First-principles data

crystal, case, functional, remark, activation barrier from the adsorbed reactant [eV]
reaction Rh(C2H4)(Cp)* → Rh(C2H4)* + (Cp)* on Rh(100), -, optB88-vdW//rev-vdW-DF2, "the same calculation in rev-vdW-DF2 missed its lab check; a bond is so stretched that an adsorbate may be little more than its pieces; a pose with a barely broken bond is lower; the barrier may be far too high, as the path may not begin at the reactant's lowest pose", 0.67
reaction Ir(EtCp)(chd)* → Ir(chd)* + (EtCp)* on Ir(211) precovered with 7.7 NH per nm², "1.82 nm² cell, chd: 1,3-cyclohexadiene", r2SCAN+rVV10//rev-vdW-DF2, "the same calculation in rev-vdW-DF2 missed its lab check on clean surfaces' barriers; an adsorbate's ring lies on the surface, and has nearly left its metal", 0.41